Computed values

Compound  Space group  System  Functional  Remark  Result
fcc nickel  -  Ni-vacancy-assisted migration of Ni-site Re, path: the lowest for long-range travel  GGA-PBEsol  a rival form or path lies close; the same calculation in RPBE missed its lab check  pressure derivative of the migration barrier, dE_m/dP 0.1 Å³; lowest slope of migration energy vs. tensile biaxial strain in the (111) plane among hop orientations -19 meV/%; rate of change of the diffusion barrier with equibiaxial tensile strain in the (111) plane, highest value over orientations 17 meV/%; lower limit over orientations of the slope of hopping barrier versus tensile strain, uniaxial loading along [100] -90 meV/%; largest (most positive) strain coefficient of the migration energy among orientations, under uniaxial tension along [100] 44 meV/%
amorphous indium zinc oxide with an atomic In:Zn ratio of 5:1  -  O atom (bonded to 4 In; 3.72 Å from the defect) at an O vacancy holding one H (charge +1; as H on metal; the missing O was bonded to 4 In; nearest metals In at 2.0 Å, In at 2.3 Å, In at 2.5 Å, In at 2.9 Å and Zn at 3.4 Å)  LAK on r2SCAN geometries  such values missed their lab check; a learned potential made the glass; the sign means little, as η is near 1  ¹⁷O quadrupolar coupling constant C_Q -2.54 MHz
Al2O3/4H-SiC(0001)  -  O atom (bonded to 3 Al at 1.79 to 1.96 Å; 4.8 Å from the defect's centre; 4.0 Å into the amorphous Al2O3 from the interface at the C face (000-1) of 4H-SiC) at an O vacancy (charge -2; 1.8 Å into the amorphous Al2O3 from the interface at the C face (000-1) of 4H-SiC) in a stack  HSE06 ΔSCF  atoms' shifts narrowly missed their lab check; one small model of the interface  change in the same atom's O 1s binding energy on introducing the defect -0.54 eV
single Bi adatom at a close-packed step of Ta(110)  -  -  transition-state theory on RPBE with PBEsol's prefactor  the same calculation in r2SCAN+rVV10 missed its lab check on barriers  single-path rate of terrace migration by hopping at 25 °C 1.8e+07 s⁻¹; single-path rate of terrace migration by hopping at 100 °C 1.7e+08 s⁻¹; single-path rate of terrace migration by hopping at 250 °C 2.1e+09 s⁻¹; single-path rate of terrace migration by hopping at 400 °C 8.7e+09 s⁻¹
bare Pt(111) surface  -  N atom (in NH; bonded to H, and to 3 Pt of the surface) of the adsorbed product of the step NH2* → NH* + H* (earlier: NH2 is adsorbed alone), areal coverage of 0.94 per square nanometer  PBEsol ΔSCF on r2SCAN+rVV10 geometries  not checked against measurements; the program warned about the relaxation's electronic state; the product may have lower forms  N 1s BE shift from N with 3 bonded H neighbors in NH3 vapor (WF of the adsorbate-free surface added) -1.38 eV
HfO2  Pca21  C on O's site next to Y on Hf's site, charge 0, spin 1/2, on the O site with 4 Hf at a mean 2.18 Å, about C1 symmetry  DD-PBE0 on HSE06 geometries  the electron may be partly the host's own  total net spin on carbon atoms 0.66 electrons; total net spin on hafnium atoms 0.08 electrons; total net spin on oxygen atoms 0.23 electrons; total net spin on yttrium atoms 0.03 electrons
tetragonal barium titanium oxide  P4mm, #99  Ir incorporated on the Ba sublattice (IrBa), under the most favourable growth conditions for the dopant, Δμ_Ir = 0 eV and Δμ_Ba = -5.45 eV relative to the elemental phases  r2SCAN with HSE06 band edges  the perfect host is probably unstable at 0 K; not checked against measurements  formation energy ΔE_f with the Fermi level at the center of the bandgap 2.65 eV
amorphous gallium zinc oxide with an atomic Ga:Zn ratio of 2:1  -  Ga atom (with a share of the trapped electrons; neighbours O at 1.87, 1.95 and 2.01 Å; nearest metal Zn at 2.49 Å; 1.68 Å from the defect) at an O vacancy (charge 0; the missing O was bonded to 2 Ga and 1 Zn; nearest metals Zn at 1.6 Å, Ga at 1.7 Å, Ga at 2.4 Å, Ga at 3.1 Å and Ga at 3.2 Å)  LAK ΔSCF on r2SCAN geometries  not checked against measurements; a learned potential made the glass  Ga 2p core-level binding energy shift relative to the Ga average in the defect-free film -0.60 eV
bare Si0.5Ge0.5(100) with buckled dimers (p(2×2))  -  etch step (*Ge)2(*SiF)GeF → the surface without it + GeF2(g) (GeF2 leaving, with its neighbour's F; once the site has reacted with 1 F2), in-plane cell area of 1.22 nm²  r2SCAN+rVV10  for the first to leave a perfect terrace; one random arrangement of the alloy; other bonds change too  zero-point contribution to the reaction energy, to separated products -0.11 eV
ordered Mg0.5Zn0.5O  Pmc21, #26  Bi incorporated on the Zn sublattice (BiZn), chemically ordered alloy  r2SCAN with HSE06 band edges  a further charge may be stable  lowest stable net charge 0.00 e
single-silanol-terminated (101) surface of α-cristobalite SiO2 with a hydroxyl density of 4.9 nm⁻²  -  etch step (*O)SiF3 + HCOOH(g) → *OH + SiF3(OCHO)(g) (HCOOH breaking the last Si-O back bond; once the site has reacted with 2 HF), in-plane cell area of 1.63 nm²  RPBE//r2SCAN+rVV10  not checked against measurements  energy change on adsorption of the intact reactant (negative if bound) -0.10 eV; E(separated products) − E(separated reactants) 0.23 eV; reaction energy from separated reactants to separated products at the most favorable site found 0.16 eV; energy of the adsorbed products relative to the separated reactants 0.36 eV; desorption energy of the gas-phase product -0.13 eV
molybdenum hemicarbide (Mo2C)  Pbcn, #60  vacancy-mediated migration of Mn, on the Mo site, paired with a V_Mo, axes a < c < b  r²SCAN  -  QTAIM charge of Mn in the ground-state configuration 0.84 e; m_Mn, lowest-energy state 3.21 μB; relaxation volume Ω_rel of the lowest-energy state -5.9 Å³; minimum Mn-C distance in the ground state 2.05 angstrom
elementary step Hf(NH2)Br2* → Hf(NH2)Br* + Br* at the Hf/N-terminated (100) surface of HfN  -  -  rev-vdW-DF2  this method missed its lab check  forward barrier E_a,fwd, referenced to the adsorbed reactant 0.19 eV
ordered Hf0.5Zr0.5O2  Pc, #7  W incorporated on the Hf sublattice next to the O self-interstitial (W_Hf–O_i), polar orthorhombic phase, Hf and Zr in alternate (001) planes, charge -1, spin 1/2, about C1 symmetry, nucleus: W with 7 O at 1.85 to 2.24 Å, part of the defect and with the most spin  r2SCAN on HSE06 geometries  transition-metal guests' couplings missed their lab check; the orbital term is left out, and may be large; the isotropic part lacks core polarization; in a test radical the isotropic part was over 25% off the all-electron value  anisotropic ¹⁸³W hyperfine coupling constant b (A∥ = a + 2b) -29.7 MHz
amorphous In-Ga oxide (In:Ga = 1:1)  -  O atom (bonded to 1 In and 2 Ga; 3.76 Å from the defect) at interstitial H (charge +1; as a hydroxyl; nearest metals Ga at 2.4 Å, Ga at 2.7 Å, In at 2.8 Å, In at 2.8 Å and In at 2.8 Å)  r²SCAN  such values missed their lab check; a learned potential made the glass  ¹⁷O quadrupolar coupling constant C_Q 5.00 MHz; EFG tensor asymmetry 0.27
bare W(110) surface  -  C atom (bonded to 3 H and C) of intact adsorbed BuNH2, areal coverage of 0.88 per square nanometer  r2SCAN+rVV10  -  d_min(C–H) 1.09 angstrom; length of the longest carbon–hydrogen bond 1.10 angstrom; d(C–C) 1.52 angstrom; height h above the top non-H atom of the adsorbate-free slab 4.0 angstrom
a-In–Ga–Zn–O with cation ratio In:Ga:Zn = 2:1:2  -  Ga atom (bonded to 4 O at 1.80 to 1.89 Å) (the highest in coupling of 3 such), non-defective cell, melt-quench realization 6  r²SCAN  such values missed their lab check; a learned potential made the glass  ⁷¹Ga quadrupole coupling constant (C_Q) 17.9 MHz; EFG tensor asymmetry 0.65
a-In–Ga–Zn–O with cation ratio In:Ga:Zn = 3:2:1  -  O atom (neighbours Zn at 1.90 Å (which has 4 O), Zn at 1.99 Å (4 O), In at 2.14 Å (6 O), In at 2.42 Å (6 O)), quenched, defect-free, sample ID 7, 1 eV broadening applied, energy calibrant: measured ZnO peak  r2SCAN with half a core hole  not checked against measurements; a learned potential made the glass  maximum cross-section σ_max of the 1st of 3 O K-edge absorption peaks 1.07 Mb; X-ray absorption cross-section σ at the 2nd of 3 O K-edge peaks 0.84 Mb; O K-edge XANES intensity at the top of peak 3 of 3 (as a cross section) 0.72 Mb
the reactant complex of the gas-phase protolysis Al(C2H5)2(NH2) + NH3 → Al(C2H5)(NH2)2 + C2H6  -  singlet  ωB97X-D3(BJ)  -  H–C distance (bond formed in the reaction) 3.11 angstrom; bond order (Mayer) of the H–C bond formed on going from reactants to products 0.00
ordered Mg0.5Zn0.5Se  P-4m2, #115  As incorporated on the Mg sublattice (AsMg), chemically ordered alloy  r2SCAN+rVV10  -  unpaired-spin count for q = +2 1; unpaired-spin count for q = +1 0.0; unpaired-spin count for q = 0 1; unpaired-spin count for q = -1 0.0; on-site magnetic moment of As in the +2 charge state, integrated over the PAW sphere 0.08 μB; on-site magnetic moment of As in the 0 charge state, integrated over the PAW sphere 0.34 μB
amorphous indium gallium oxide with an atomic In:Ga ratio of 1:5  -  O atom (neighbours Ga at 1.80 Å (which has 4 O), Ga at 1.90 Å (5 O), Ga at 2.10 Å (5 O)), quenched, defect-free, sample ID 4, 1 eV broadening applied, energy calibrant: measured ZnO peak  r2SCAN with half a core hole  such values missed their lab check; a learned potential made the glass  oxygen K-edge XAS onset (0.25 Mb cross-section threshold) 532.52 eV; O K-edge XAS centroid (528–548 eV) 539.29 eV; O K-edge XANES peak energy (peak 1 of 2) 534.3 eV; O K-edge absorption peak energy (2nd of 2 peaks) 539.3 eV
amorphous Ga-Zn oxide (Ga:Zn = 5:1)  -  O atom (bonded to 3 Ga; 2.74 Å from the defect) at an O vacancy with two H 2.7 and 4.2 Å away (charge +2; as one H on metal and a hydroxyl; the missing O was bonded to 3 Ga; the metals nearest to the vacant site are Ga at 2.0 Å, Ga at 2.1 Å, Ga at 2.4 Å, Ga at 2.8 Å and Ga at 3.4 Å)  LAK on r2SCAN geometries  such values missed their lab check; a learned potential made the glass  ¹⁷O quadrupolar coupling constant C_Q 5.12 MHz
fluorinated α-Al2O3 (0001) surface with an F coverage of 15.3 nm⁻²  -  ligand transfer F* + TiCl4 → Cl* + TiFCl3, which hands Cl to a top Al atom (originally bonded to 3 O and 3 F; already with 1 Cl in place of as many F), cell area 1.37 nm²  HSE06-D3(BJ)//r2SCAN+rVV10  not checked against measurements; a surface atom is also pulled from its site; the product has a lower form  E_rxn, isolated reactants to isolated products 2.24 eV; product desorption energy 0.74 eV
N vacancy near the interface of SiO2 on polar Al0.25Ga0.75N surfaces  -  3.9 Å into the Al0.25Ga0.75N from interface 1, the metal face, (0001), of Al0.25Ga0.75N against SiO2, at a site bonded to 2 Al + 2 Ga  r²SCAN  one site in one model; shallow levels aren't counted; includes a wider rearrangement of the stack  stable defect charge at E_F − E_V = 0, with E_V that of Al0.25Ga0.75N 3 e; stable charge q at the Al0.25Ga0.75N conduction-band edge Fermi level position -1 e